compound; symmetry; system; functional; remark; result
dissociation step *CCHCCHCHCC → *CHCCHCHCC + *C on the (10-11) facet of Ru; -; -; rev-vdW-DF2; not checked against measurements; reaction energy (each species adsorbed separately) -0.64 eV
H-transfer step from adsorbed CH3C(CH2)N to the Mo(321) surface, CH3C(CH2)N* → CH3C(CH)N* + H*; -; -; harmonic transition-state theory on r2SCAN+rVV10//rev-vdW-DF2; the same calculation in rev-vdW-DF2 missed its lab check on barriers; "log10 of the forward rate constant in s⁻¹ (200 °C) 9.1; log10 of the forward rate constant in s⁻¹ (300 °C) 9.9; log10 of the forward rate constant in s⁻¹ (400 °C) 10.5; log10 of the backward rate constant in s⁻¹ (300 °C, per site at unit coverages) 3.1"
isolated neutral He–Fe diatomic system; -; lowest electronic state found, spin-unrestricted; scalar-relativistic PBE0; unlike r2SCAN's; "net number of unpaired spins (0.7 Å apart) 2; net number of unpaired spins (1.3 Å apart) 2"
borophosphosilicate glass with three B and two P to 14 Si (modelled as Si28B6P4O75); -; reaction P-O + H2O → P-OH + H-O of one molecule with one P-O bond, at one 1.56 Å bond picked as typical, with the attacked P bonded to 4 O, and the leaving O to 1 P and 1 Si at an angle of 147° to the bond; r2SCAN+rVV10; "barely checked against measurements; the glass is a bond-switching model; other bonds change too; probably about 0.2 eV too low, to judge by coupled cluster on molecules; the highest of 2 saddles; the H passes by way of another atom; includes the molecule's move from another atom, where it may react more easily; a higher saddle may lie on the way"; activation barrier (from the molecule's lowest state beside the bond) 1.76 eV
CClI → CI + Cl (gas phase); -; -; PBE0-D3(BJ)//ωB97X-D3(BJ); not checked against measurements; bond dissociation energy at 0 K 3.45 eV
(111) surface of silicon with one H atop every top-layer Si atom; -; etch step (*Si)SiH2F + HF(g) → *SiH + SiH2F2(g) (HF breaking the last Si-Si back bond), 1.15 nm² cell; ωB97M-V//r2SCAN+rVV10 with a CCSD(T) cluster correction; r2SCAN+rVV10 missed its lab check on barriers; "activation barrier (from the adsorbed state) 1.73 eV; transition-state energy (relative to the separated reactants) 1.44 eV; reverse barrier (from the adsorbed products) 2.87 eV"
amorphous In-Ga-Zn oxide (In:Ga:Zn = 4:2:3); -; In atom (bonded to 6 O at 2.12 to 2.23 Å), defect-free, quenched sample 5; r2SCAN with semicore states; "such values missed their lab check, which had only other elements; a learned potential made the glass"; quadrupole coupling C_Q of ¹¹⁵In -119 MHz
4H-SiC; P63mc; B on Si's site next to a vacancy of C, 4H polytype, charge 0, spin 1/2, on the hexagonal site of C and the quasi-cubic site of Si, about Cs symmetry, nucleus: Si with 3 C at 1.88 Å, with the most spin; DFT-HSE06; the isotropic part lacks core polarization; "principal ²⁹Si hyperfine value (smallest in size) -346 MHz; principal ²⁹Si hyperfine value (middle in size) -347 MHz; principal ²⁹Si hyperfine value (largest in size) -500 MHz"
clean W(110) surface; -; "reaction MoCl5 → MoCl4* + Cl* at a full inhibitor layer of 1-hexene (bound by BuCHCH2 → C6H11* + ½ H2; 3.4 per nm²), less one molecule per cell,, 1.48 nm² cell"; r2SCAN+rVV10; "not checked against measurements; the inhibitors move aside, over an unknown barrier"; reaction energy (from the separated reactants to the adsorbed products) -2.76 eV
polar orthorhombic (Pca21) Hf0.5Zr0.5O2 with Gd on 6.25% of the cation sites and compensating vacancies on 1.56% of the O sites; -; (001) film at +2% biaxial strain, one quasi-random Hf15Zr15Gd2O63 cell, single domain, axis 1 the long one and 3 along the polarization as counted from fluorite; DFT (LDA); not checked against measurements; piezoelectric constant d33,f of a clamped film (along its normal) -6.19 pm/V
surface reaction CHCCHCHC_ads → CCHCHC_ads + CH_ads over Ni(111); -; -; harmonic transition-state theory on RPBE//rev-vdW-DF2; -; "log10 of the forward rate constant in s⁻¹ (200 °C) -0.8; log10 of the forward rate constant in s⁻¹ (300 °C) 1.6; log10 of the forward rate constant in s⁻¹ (400 °C) 3.3; log10 of the backward rate constant in s⁻¹ (300 °C, per site at unit coverages) 6.3"
wurtzite-type AlN; -; (0001) film at -3% biaxial strain, single domain; DFT-PBEsol; not checked against measurements; piezoelectric constant d33,f of a clamped film (along its normal) 2.45 pm/V